According to PBEsol on HSE06 geometries, Al on Ga's site next to B on Ga's site in wurtzite GaN in P63mc (charge +1, spin 1/2, about Cs symmetry, nucleus: Ga with 4 N at 1.93 to 2.05 Å, 5.23 Å from the atom with the most spin, mean of 2 alike) (remark: the isotropic part lacks core polarization) has a Fermi contact term for ⁶⁹Ga of -10.2 MHz and a ⁶⁹Ga anisotropic hyperfine parameter b (A∥ = a + 2b) of 1.00 MHz.